NiAuIn (space group Imma); DFT-HSE06; density of states within about 0.2 eV of the Fermi level 0.326 states/eV per atom
ordered Hf0.75Ti0.25Ir (space group Imm2, No. 44), under biaxial strain of -1.5% in the (100) plane; DFT-HSE06; density of states within about 0.2 eV of the Fermi level 0.344 states/eV per atom; energy relative to the unstrained cell 12.06 meV/atom; mean in-plane stress, positive in tension -7.635 GPa
YbCd2Sb2 (space group P-3m1, No. 164); DFT-PBEsol; density of states within about 0.2 eV of the Fermi level 1.103 states/eV per atom
VTiSi (space group P4/nmm, No. 129), in the unit cell of ZrTiSi; DFT-r2SCAN; density of states within about 0.2 eV of the Fermi level 1.145 states/eV per atom; Drude plasma energy (mean over directions) 3.410 eV; Drude plasma energy (in the basal plane) 3.847 eV; Drude plasma energy (along c) 2.300 eV; resistivity times mean free path, ρλ (mean over directions) 12.12 10⁻¹⁶ Ω m²; resistivity times mean free path, ρλ (in the basal plane) 9.828 10⁻¹⁶ Ω m²
Ag5Al (space group P4/mmm, No. 123); vdW-DF-C09; density of states within about 0.2 eV of the Fermi level 0.279 states/eV per atom
Nb2Ti2CN (space group Pm); WC; density of states within about 0.2 eV of the Fermi level 0.492 states/eV per atom
ordered In0.5Al0.5P0.25Sb0.75 (space group R3m, No. 160), under biaxial strain of -1% in the (0001) plane; DFT-HSE06; density of states within about 0.2 eV of the Fermi level 0.025 states/eV per atom; energy relative to the unstrained cell 2.099 meV/atom; mean in-plane stress, positive in tension -1.145 GPa
Sc3SeP2 (space group Immm, No. 71); DFT-HSE06; density of states within about 0.2 eV of the Fermi level 0.235 states/eV per atom; shear modulus (Hill average) 71.03 GPa; Young's modulus (Hill average) 172.3 GPa; Poisson's ratio (Hill average) 0.213; longitudinal speed of sound in a polycrystal 6.981 km/s; transverse speed of sound in a polycrystal 4.215 km/s
TaNi2In (space group Fm-3m, No. 225); DFT-r2SCAN; density of states within about 0.2 eV of the Fermi level 0.526 states/eV per atom; mean Fermi velocity 3.924 10⁵ m/s
Sr2Cu2Ga (space group Immm); DFT-HSE06; density of states within about 0.2 eV of the Fermi level 0.463 states/eV per atom
Sr2PdGa3 (space group Pmm2); SCAN; density of states within about 0.2 eV of the Fermi level 0.582 states/eV per atom
ordered Mg0.4Zn0.6 (space group R-3m, No. 166); DFT-HSE06; density of states within about 0.2 eV of the Fermi level 0.304 states/eV per atom
EuCa3Zn2 (space group P4mm, No. 99); PBEsol+U+SOC; density of states within about 0.2 eV of the Fermi level 0.746 states/eV per atom; largest spin moment on one atom 6.752 μB; largest orbital moment on one atom, in size 0.035 μB
NaSe (space group Immm); mBEEF; density of states within about 0.2 eV of the Fermi level 0.309 states/eV per atom; mean Fermi velocity 6.418 10⁵ m/s
HfRuTiSi2 (space group I-4m2, No. 119); HISS; density of states within about 0.2 eV of the Fermi level 0.367 states/eV per atom; shear modulus (Hill average) 77.31 GPa; Young's modulus (Hill average) 204.9 GPa; elastic constant C11 276.2 GPa; elastic constant C12 146.9 GPa; elastic constant C13 143.4 GPa
MgZrPd2 (space group Fm-3m, No. 225); rVV10; density of states within about 0.2 eV of the Fermi level 0.684 states/eV per atom; mean Fermi velocity 4.946 10⁵ m/s